Computed values

When the (11-23) facet of Ni8Be3AlSi4 (R3) (no spin) is calculated with DFT (r2SCAN), the E_surf is 2.27 J m-2.

We ran DFT (r2SCAN) on the (110) surface of MoCo (Cmme) and found that its E_surf is 2.60 J m-2.

When the (2-1-13) surface of BaBiMgOsO6 (R3) is calculated with DFT (r2SCAN), the E_surf is 1.11 J m-2.

We ran DFT (r2SCAN) on the (111) surface of Zr2Ir3Pt3 (Pmmm) and found that its E_surf is 2.62 J m-2.

We ran DFT (r2SCAN) on the (021) surface of K3BiO4 (P2/c) and found that its E_surf is 0.41 J m-2.

We ran DFT (r2SCAN) on the (0 0 1) facet of BaFeRuGe2 (I-4m2) and found that its E_surf is 0.80 J m-2.

We ran DFT (r2SCAN) on the (101) surface of BaSi(PO4)2 (C2/m) and found that its E_surf is 0.78 J m-2.

When the (110) surface of Y6Mn3Ni7Ga2 (C2/m) is calculated with DFT (r2SCAN), the E_surf is 1.42 J m-2.

When the (2 0 -1) facet of indium monoselenide (C2/m) is calculated with r2SCAN+rVV10, the E_surf is 0.41 J m-2.

We ran DFT-PBEsol on the (1 0 0) facet of LiNiMo2N4 (Pbcm) and found that its E_surf is 2.39 J m-2.

We ran DFT (r2SCAN) on the (0 2 1) facet of Mn2CrS3 (Ibam) and found that its E_surf is 0.55 J m-2.

We ran DFT (r2SCAN) on the (5 0 -1) facet of Li6Nb4Mn5H30 (C2/m) and found that its E_surf is 0.61 J m-2.

We ran DFT (r2SCAN) on the (02-21) facet of NiIr (R-3m) and found that its E_surf is 2.60 J m-2.

When the (101) surface of Y3SiH4 (P4/mmm) is calculated with DFT (r2SCAN), the E_surf is 0.98 J m-2.

We ran DFT (r2SCAN) on the (10-12) surface of WRe3C2 (P-6m2) and found that its E_surf is 3.85 J m-2.

We ran r2SCAN+rVV10 on the (1 0 0) facet of VSCl (C2/m) and found that its E_surf is 0.14 J m-2.